When Au3Cu5 (Cmmm) (at 3 GPa) is calculated with r2SCAN+SOC, the atomic volume is 13.5 Å^3/atom.
We ran rev-vdW-DF2 on Mo4S3Se2Te3 (P3m1) and found that its atomic volume is 21.1 Å^3/atom.